First-principles data

[SevenNet-0 (machine-learned potential)] TiPtS₄ (#109): ΔEf = -0.62 eV/atom
[optB88-vdW] Mg₂YPd₄Al (#166) (remark: doubtful: it includes the strain energy of another functional's geometry): ΔEf = -0.80 eV/atom
[vdW-DF-cx] Na₂IrO₄ (#12) (remark: doubtful: it includes the strain energy of another functional's geometry): ΔEf = -1.30 eV/atom
[PBEsol] silver thioarsenate (Ag₃AsS₄) (#31): ΔEf = -0.09 eV/atom